Computed values

substitutional Nb on the Ti site at the 180° domain wall lying in the (100) plane of tetragonal BaTiO$_{3}$, a and b fixed to the SrTiO$_{3}$ lattice, q = +1, defect site (0.5, 0.5, 0.5) in the paraelectric reference cell, 65 Å² of wall per defect, wall kept planar as it moves / r²SCAN+rVV10 (remark: not checked against measurements) / total barrier to moving the same area of domain wall with no defect present 0.296 eV
quartz (silicon(IV) oxide) (P3$_{2}$21, no. 154), complex formed by a sulfur dopant on an oxygen site and an oxygen-site vacancy, spin magnetic moments of 1 and 0 μB in charge states -1 and -2, respectively, metastable in charge state -2 / r2SCAN meta-GGA (remark: the same atoms are lower as another defect; one charge would lose its carrier to a band; such barriers missed their lab check, and real ones can be far lower) / electron capture barrier E$_{b}$ (classical, CCD, initial charge state q = -1) 0.77 eV
breaking of the Si–O linkage by the HF$_{2}$⁻ ion in water for phosphosilicate glass modeled as the Si(OH)$_{3}$-OPO(OH)$_{2}$ cluster, 3 extra explicit H2O, [etchant] = 1 M, associative pathway / ωB97M-V/SMD//B3LYP-D4 (remark: this method missed its lab check) / overall free-energy barrier ΔG‡ (25 °C, largest climb from the reactants or any earlier minimum) 25.6 kJ mol⁻¹ / decadic logarithm of the Eyring–Polanyi rate per bond in s⁻¹ at 25 °C with etchant at 1 mol dm⁻³ 8.3
hexagonal gallium mononitride (P6$_{3}$mc, no. 186), Mg substituting for Ga at a mixed (a+c) threading dislocation, 1/3⟨11-23⟩(1$\bar{1}$00) slip system, dislocation line along [0001], lowest-energy core configuration found, 1 defect per 10.4 Å of dislocation length / HSE06 on r²SCAN geometries (remark: the same calculation in r2SCAN missed its lab check in Si; may not be converged with the cell's size; an atom probe ranks the edge and mixed cores the other way; the clean core glided as it trapped holes) / segregation energy to the dislocation with E$_{F}$ at VBM + 1 eV, sign chosen so that positive means attraction 1.74 eV / segregation energy to the dislocation with E$_{F}$ at VBM + 2.79 eV, sign chosen so that positive means attraction 0.97 eV